{"compound": "R-3m RbTbSe2(0001) on Cmcm MgTi2O5(001)", "method": "r2SCAN+rVV10", "ideal work of separation [J/m²]": 0.449, "minimum interfacial distance [Å]": 2.80, "interfacial dipole energy [eV]": -1.83}
{"compound": "Fm-3m YN(100) on P63/mmc WSe2(0001)", "method": "r2SCAN+rVV10 with HSE06 band edges", "VBO (YN − WSe2) [eV]": 0.800, "CBO (YN − WSe2) [eV]": 0.449}
{"compound": "InGaSb (In content 12.5%)/In0.3125Al0.25Ga0.4375As0.3125Sb0.6875 on AlAs0.25Sb0.75(110)", "method": "HSE06 with spin–orbit coupling", "CBO (In0.3125Al0.25Ga0.4375As0.3125Sb0.6875 − In0.125Ga0.875Sb) [eV]": -0.0536, "VBO (In0.125Ga0.875Sb − In0.3125Al0.25Ga0.4375As0.3125Sb0.6875) [eV]": 0.287, "computed bandgap of In0.125Ga0.875Sb [eV]": 0.516, "computed bandgap of In0.3125Al0.25Ga0.4375As0.3125Sb0.6875 [eV]": 0.749}
{"compound": "Pb/ZnSe(001)", "lab value": "Pb on ZnSe: Schottky barrier for electrons 1.15 eV (300 K, n-type, highest reported value)", "method": "r2SCAN with HSE06 band edges", "remark": "this method failed a lab check: a barrier's change between two contacts on one III–V crystal; this method failed a lab check: a barrier's change between two nitrides or other such compounds on Si or Ge", "n-SBH [eV]": 1.02, "p-SBH [eV]": 1.27}